dielectric-dependent range-separated hybrid r2SCAN gives complex of Ni_Mo and a nearby H adatom in unsupported monolayer 2H-MoS₂ (remark: such values missed their lab check) a trap level E_t − E_v (1+/0) of 0.87 eV, a trap depth E_c − E_t (1+/0) of 1.88 eV, a vacuum-aligned ε(+1/0) of -5.79 eV, a trap level E_t − E_v (0/1−) of 1.74 eV, a trap depth E_c − E_t (0/1−) of 1.02 eV and a vacuum-aligned ε(0/-1) of -4.92 eV.